DFT results

According to RPBE//rev-vdW-DF2, the reaction SiI4* → SiI3* + I* on Co/Si-terminated CoSi(100) (remark: not checked against measurements; an adsorbate has partly split) has a reaction energy E_rxn, non-interacting separate adsorbates of -0.55 eV. At the rev-vdW-DF2//r2SCAN+rVV10 level, the reaction BCl3(g) → BCl2* + Cl* (dissociative adsorption) at two neighbouring top atoms (bare Si and bare Si) on otherwise hydrogen-covered silicon (111) surface (1.15 nm² slab cell) (remark: not checked against measurements) shows a reaction energy ΔE, separated reactants → product of -2.63 eV. At the ωB97M-V//r2SCAN+rVV10 level, the reaction [C8H17S]* + Mo(CO)6 → [C8H17S]Mo(CO)5* + CO at a full inhibitor layer of 1-octanethiol (bound by OctSH + OH* → C8H17S* + H2O; 4.5 per nm²) on a-Al2O3 slab with 7.2 surface OH per nm² (lateral cell area: 1.11 nm²) (remark: not checked against measurements; one patch of a glass that a learned potential made; the separated products may be too high; the slab has a lower form) shows a reaction energy from the separated reactants to the separated products of 1.51 eV. According to RPBE//rev-vdW-DF2, CCCCC* dissociation into CCCC* and C* on the Al-terminated Al3Ti(110) surface (remark: not checked against measurements) has a reaction energy E_rxn, non-interacting separate adsorbates of 0.87 eV. At the RPBE//rev-vdW-DF2 level, the reaction TiCpCl3* + SiI3* → TiCpCl2* + SiClI3* on Si-terminated C54-TiSi2(111) (remark: this method puts whole depositions too far uphill) shows a reaction energy E_rxn, non-interacting separate adsorbates of 0.92 eV. According to rev-vdW-DF2, the reaction Ru(CH3CH(CH2)CH3)Cl3* + H* → RuCl3* + CH3CH(CH3)CH3* on Al-terminated RuAl(100) (remark: this method puts whole depositions too far uphill; a bond is so stretched that an adsorbate may be little more than its pieces) has a reaction energy E_rxn, non-interacting separate adsorbates of 0.21 eV. At the rev-vdW-DF2//r2SCAN+rVV10 level, the reaction P (second layer) + Si (top layer) → P (top layer) + Si (second layer) (direct exchange between the top two layers; the two bonded atoms swap places directly, with no adatom or vacancy to help) on unpassivated, adsorbate-free Si(001) surface, 2×1 (2.36 nm² slab cell) (remark: not checked against measurements; a bare dimer is flat rather than buckled in some state) shows a reaction energy to the product, at the best site found of -0.59 eV. According to r2SCAN+rVV10//rev-vdW-DF2, the reaction CH3CHCH* → CH3CCH* + H* on Si-terminated Mo3Si(110) (remark: not checked against measurements) has a reaction energy E_rxn, non-interacting separate adsorbates of 0.30 eV. At the r2SCAN+rVV10//rev-vdW-DF2 level, the loss of the I ligand (Al(acac)I* → Al(acac)* + I*) over Al/Sc-terminated Al3Sc(111) (acac: acetylacetonate) (remark: this method puts whole depositions too far uphill) shows a reaction energy E_rxn, non-interacting separate adsorbates of 0.17 eV. According to HSE06-D3(BJ)//r2SCAN+rVV10, the reaction MoH(C5H5)2* + H2 → MoH2(C5H5)2* + H* (with that H on an atom that held the fragment) on amorphous SiO2 with 4.1 OH per nm², carrying the product of O-H* + MoCp2H2 → O-MoH(C5H5)2* + H2 (1.45 nm² cell) (remark: not checked against measurements; a product has no bond to the surface, and might desorb; one patch of a glass that a learned potential made; other bonds change too; the precursor's own reaction is doubtful; the slab has a lower form) has a reaction energy before product desorption, relative to the separated reactants of -0.48 eV. At the ωB97M-V//r2SCAN+rVV10 level, the reaction OH* + MeSO3H → O3SMe* + H2O (surface group's replacement) on bixbyite In2O3(111) with a bridging hydroxyl coverage of 3.4 OH/nm² (1.78 nm² slab cell) (remark: not checked against measurements) shows a reaction energy ΔE, separated reactants → separated products, at the most favorable site found of -1.91 eV. According to RPBE//rev-vdW-DF2, the surface reaction SiCl2CH3_ads → CH3_ads + SiCl2_ads on NiSi2(111), Si termination (remark: not checked against measurements) has a reaction energy E_rxn, non-interacting separate adsorbates of 0.17 eV. According to r2SCAN+rVV10, the reaction Hf(NMe2)4 → Hf(NMe2)3* + NMe2* (Hf(NMe2)4 = tetrakis(dimethylamido)hafnium) at a full inhibitor layer of 3-hexyne (bound by hexyne → C6H9* + ½ H2; 3.4 per nm²), less one molecule per cell, on Co (0001), bare (lateral cell area: 1.47 nm²) (remark: not checked against measurements) has a reaction energy before product desorption, relative to the separated reactants of 0.50 eV. According to optB88-vdW//rev-vdW-DF2, the reaction Ru(chd)(CO)3* → Ru(cyclo[CH2CHCHCHCHCH])(CO)3* + H* on Ru(0001) (chd: 1,3-cyclohexadiene) (remark: this method puts whole depositions too far uphill) has a reaction energy E_rxn, non-interacting separate adsorbates of -0.27 eV. At the rev-vdW-DF2//r2SCAN+rVV10 level, the reaction RuCpEt(CO)2 → Ru(C5H5)(CO)2* + Et* (RuCpEt(CO)2 = dicarbonyl(cyclopentadienyl)(ethyl)ruthenium) on Cu (111), bare (lateral cell area: 0.88 nm²) (remark: not checked against measurements) shows a reaction energy before product desorption, relative to the separated reactants of -1.07 eV. According to r2SCAN+rVV10//rev-vdW-DF2, the reaction NH2(a) → NH(a) + H(a) on PtSi(011), Si termination, b < a < c axis convention (remark: not checked against measurements; the surface itself rearranges) has a reaction energy E_rxn, non-interacting separate adsorbates of 0.71 eV. At the rev-vdW-DF2//r2SCAN+rVV10 level, the etch step Cl2(g) → 2 Cl (each on 1 Al) (Cl2 breaking its Cl-Cl bond) on uncovered Al(111) surface (lateral cell area of 1.10 nm²) (remark: not checked against measurements) shows a ΔE_rxn (separated reactants → product) of -4.40 eV. According to r2SCAN+rVV10, the reaction Mo(MeCp)(CO)2(NO) → Mo(MeCp)(CO)(NO)* + CO* (Mo(MeCp)(CO)2(NO) = dicarbonyl(methylcyclopentadienyl)(nitrosyl)molybdenum) at a full inhibitor layer of acetic acid (bound by AcOH → C2H3O2* + ½ H2; 7.4 per nm²) on W (110), bare (lateral cell area: 1.48 nm²) (remark: not checked against measurements; a product has no bond to the surface, and might desorb; the inhibitors move aside, over an unknown barrier) has a reaction energy before product desorption, relative to the separated reactants of 1.42 eV. At the r2SCAN+rVV10//rev-vdW-DF2 level, splitting of cyclo[CH(SiH)CHCHCHCH]* into cyclopentadienyl* and SiH* on CsCl-type RuSi(110) with mixed Ru/Si termination (remark: not checked against measurements) shows a reaction energy E_rxn, non-interacting separate adsorbates of 0.54 eV. According to rev-vdW-DF2//r2SCAN+rVV10, the reaction O-H* + HfCpCl3 → O-Hf(C5H5)Cl2* + HCl (HfCpCl3 = trichloro(cyclopentadienyl)hafnium) on TiN(111), with a full layer of O in the places of the next N, and H on one O in three (0.93 nm² cell) (remark: not checked against measurements; other bonds change too) has a reaction energy before product desorption, relative to the separated reactants of -1.00 eV, a reaction energy from the separated reactants to the separated products of -0.66 eV and an energy of desorption of the volatile product of 0.34 eV. According to rev-vdW-DF2//r2SCAN+rVV10, the etch step *MoCl4 + *Cl → MoCl5(g) (the Mo is an adatom, and takes Cl from the terrace) on Mo(110) with 3.6 Cl per nm² on its terrace (1.12 nm² cell) (remark: not checked against measurements; the open-shell product is less sure) has a reaction energy including product desorption of 7.25 eV. According to rev-vdW-DF2, the surface reaction Ta(CH3)2(NH2)Cl2(ads) + H(ads) → Ta(CH3)(NH2)Cl2(ads) + CH4(ads) on N-terminated ε-TaN(10-11) (remark: this method puts whole depositions too far uphill) has a reaction energy E_rxn, non-interacting separate adsorbates of -0.21 eV. According to r2SCAN+rVV10, the reaction La-O + NH3 → La-NH2 + H-O of one molecule with one La-O bond in amorphous LaAlO3 (at one 2.45 Å bond picked as typical, with the attacked La bonded to 6 O, and the leaving O to 1 Al and 3 La at angles of 99°, 112° and 121° to the bond) (remark: this method missed its lab check on reaction energies; a learned potential made the glass; other bonds change too; the search is unsure in glasses with a metal; the attacked bond doesn't fully break) has an overall reaction energy from the free gas molecule and guest-free glass to the product (negative if downhill) of 1.65 eV. According to rev-vdW-DF2, the reaction RhCl(PF3)* → Rh(PF3)* + Cl* on Si-terminated MnP-type RhSi(011) (axes b < a < c) (remark: this method puts whole depositions too far uphill) has a reaction energy E_rxn, non-interacting separate adsorbates of -0.12 eV. According to r2SCAN+rVV10//rev-vdW-DF2, the elementary step SiClF* → SiF* + Cl* at the Si/Ti-terminated (0001) surface of Ti5Si3 (remark: not checked against measurements; run without spin, with rev-vdW-DF2's change with spin added; the program warned about an electronic state) has a reaction energy E_rxn, non-interacting separate adsorbates of -0.94 eV. According to r2SCAN+rVV10, the reaction MoO2Br* + H2 → MoHO2* + HBr on amorphous Si3N4 at coverages of 4.3 NH2/nm² and 4.3 NH/nm² after conversion of one N-H* site to N-MoO2Br* by MoO2Br2 with release of HBr (lateral cell area: 1.16 nm²) (remark: not checked against measurements; its edge-sharing tetrahedra may be unusually reactive; one patch of a glass that a learned potential made; the adsorbed by-product has given its proton to another atom; the precursor's own reaction is doubtful; the slab has a lower form) has a reaction energy before product desorption, relative to the separated reactants of 0.55 eV and an energy of desorption of the volatile product of 0.90 eV. At the RPBE//rev-vdW-DF2 level, PF3(a) → PF2(a) + F(a) on the Ir(111) facet (remark: not checked against measurements) shows a reaction energy E_rxn, non-interacting separate adsorbates of 0.67 eV. At the RPBE//rev-vdW-DF2 level, AlH2Cl_ads → AlHCl_ads + H_ads on aluminum-terminated theta-phase CuAl2(001) (remark: this method puts whole depositions too far uphill) shows a reaction energy E_rxn, non-interacting separate adsorbates of 0.02 eV. According to r2SCAN+rVV10, the reaction SiMe3(NHSiMe3) → SiMe3* + NHSiMe3* (SiMe3(NHSiMe3) = hexamethyldisilazane) on amorphous HfO2 with 6.7 OH per nm² (1.19 nm² cell) (remark: not checked against measurements; a product has no bond to the surface, and might desorb; one patch of a glass that a learned potential made) has a reaction energy before product desorption, relative to the separated reactants of -0.89 eV. At the RPBE//rev-vdW-DF2 level, the reaction Si3H8* + Cl* → SiH3SiH2SiH2* + HCl* on Ni/Si-terminated NiSi(010) (axes b < a < c) (remark: not checked against measurements; an adsorbate has partly split) shows a reaction energy E_rxn, non-interacting separate adsorbates of 0.94 eV. According to ωB97M-V//r2SCAN+rVV10, the reaction SiH3* → SiH* + H2(g) (elimination from an adsorbed fragment; the group's H leaves with one of its own H atoms) at two bonded surface atoms (Ge-SiH3 and Ge-H) on otherwise hydrogen-covered germanium (110) surface (1.36 nm² slab cell) (remark: not checked against measurements) has a ΔE_rxn (separated products) of 2.23 eV, a ΔE(ads. products), pre-desorption reaction energy of 2.13 eV and an energy required to desorb the gaseous product of 0.10 eV. According to r2SCAN+rVV10//rev-vdW-DF2, SiH2I* -> SiH2* + I* on δ-Ni2Si(100) with Ni termination, in the b < a < c setting (remark: not checked against measurements; a pose with a barely broken bond is lower) has a reaction energy E_rxn, non-interacting separate adsorbates of -0.22 eV.